| Formula | Symmetry | Functional | Debye characteristic temperature from elastic data [K] |
|---|---|---|---|
| Ga1 Ru2 V2 | Cmcm | DFT (PBEsol) | 481.5 |